First-principles data

Task: estimate the r2SCAN meta-GGA result for SrCaRuO$_{4}$ in I4mm.
Answer: Ru magnetic moment 1.09 μB

Q: What does r2SCAN meta-GGA give for CaEuCu2As2 in P-3m1?
A: The Eu magnetic moment is 6.83 μB.